First-principles data

- Sr2H3I (P-3m1), +1% uniaxial strain along [1-100]: PBE strain averaged over the two transverse directions -0.266 %